Simulation summary

monoclinic NpBi2Cs2S6 [C2/m, monoclinic]
functional: r2SCAN+rVV10
formation energy: -1.19 eV/atom

monoclinic Np2PaNa2Se6 [C2/m, monoclinic]
functional: r2SCAN+rVV10
formation energy: -1.68 eV/atom

tetragonal AgCaP [P4/nmm, tetragonal]
functional: r2SCAN
formation energy: -0.81 eV/atom

orthorhombic InZn2La2 [Cmmm, orthorhombic]
functional: r2SCAN
formation energy: -0.48 eV/atom

triclinic C30H24CoN4O8 [P-1, triclinic]
functional: r2SCAN+rVV10
formation energy: -0.28 eV/atom

FrUZrTe5 [Pmma]
functional: r2SCAN+rVV10
formation energy: -1.07 eV/atom

tetragonal Al2Rh4NiFe [P4/mmm, tetragonal]
functional: r2SCAN
formation energy: -0.66 eV/atom

monoclinic CoO2 [C2/m, monoclinic]
functional: r2SCAN+U+rVV10
formation energy: -0.81 eV/atom

orthorhombic Ga9Co2La3 [Immm, orthorhombic]
functional: r2SCAN
formation energy: -0.51 eV/atom

monoclinic InScZnSe3 [P21/m, monoclinic]
functional: r2SCAN+rVV10
formation energy: -1.12 eV/atom

monoclinic ordered Ba3AsI1.5Cl0.5 [C2/m, monoclinic]
functional: r2SCAN+rVV10
formation energy: -1.82 eV/atom

triclinic C14H19IN2 [P-1, triclinic]
functional: r2SCAN+rVV10
formation energy: -0.10 eV/atom

K2BaUI8 [P2/m]
functional: r2SCAN+U
formation energy: -1.50 eV/atom

TiNiPdIn [F-43m]
functional: r2SCAN
formation energy: -0.46 eV/atom

monoclinic ScAuSrSe3 [C2/m, monoclinic]
functional: r2SCAN
formation energy: -1.53 eV/atom

Hf4PS5 [C2/m]
functional: r2SCAN
formation energy: -1.68 eV/atom

tetragonal ZnAg2Cu [P4mm, tetragonal]
functional: r2SCAN
formation energy: 0.00 eV/atom

Rb2CaBe2S4 [C2/m]
functional: r2SCAN
formation energy: -1.52 eV/atom

Pt15AlSn4 [P4/mmm]
functional: r2SCAN
formation energy: -0.46 eV/atom

monoclinic NaVO5As [P21/c, monoclinic]
functional: r2SCAN+U
formation energy: -2.07 eV/atom

LaNiIr [P-6m2]
functional: r2SCAN
formation energy: -0.54 eV/atom

Nb14RhSn [Cmmm]
functional: r2SCAN
formation energy: -0.10 eV/atom

tetragonal SrCoCmO4 [I4mm, tetragonal]
functional: r2SCAN+U
formation energy: -2.64 eV/atom

triclinic ReS2O9Cl [P-1, triclinic]
functional: r2SCAN+rVV10
formation energy: -1.32 eV/atom